[GGA-PBEsol] TiRuTe [F-43m]: formation energy = -0.6 eV/atom
[r2SCAN meta-GGA] Ca6FeCrN6 [P-6]: K0 = 82 GPa
[r2SCAN meta-GGA] KNbO₂ [R3m, rhombohedral]: atomic volume = 13 Å^3/atom
[r2SCAN+U] nickel tellurite [P6₃22, hexagonal]: K0 = 29 GPa
[r2SCAN meta-GGA] PrPt2 [Fd-3m], (331) surface: surface energy σ = 1.5 J m⁻²
[r2SCAN meta-GGA] Sr7Ru12O36(O2)2 [P-1]: shear elastic modulus = 35 GPa, Young modulus = 92 GPa
[r2SCAN meta-GGA] La₃PTe₂ [Immm, orthorhombic]: atomic volume = 32 Å^3/atom
[r2SCAN meta-GGA] NiSn2 [Fm-3m]: formation energy = -0.1 eV/atom
[r2SCAN meta-GGA] CaMgAl₂Si₂N₆(201) [P2₁, monoclinic]: surface energy σ = 2.0 J m⁻²
[r2SCAN meta-GGA] Hf₉Ga₂C₆ [P-31m, trigonal]: formation energy = -0.9 eV/atom
[r2SCAN meta-GGA] Ti₃Si₂(221) [P4/mbm, tetragonal]: electron work function = 4.2 eV
[HSE06 hybrid DFT] YCuMg₂W₄O₁₆ [P2/c, monoclinic]: magnetic moment = 0.0 μ_B/atom
[r2SCAN meta-GGA] Ba₄Cu₅Ag [Amm2, orthorhombic]: atomic volume = 30 Å^3/atom
[r2SCAN meta-GGA] RhSn2 [I4/mcm], (321) surface: surface energy σ = 0.9 J m⁻²
[r2SCAN+rVV10] SnMoO₄F₂ [P-1, triclinic]: atomic volume = 12 Å^3/atom
[r2SCAN+rVV10] AlTaMoO₆(010) [P2₁/c, monoclinic]: ionization potential = 6.3 eV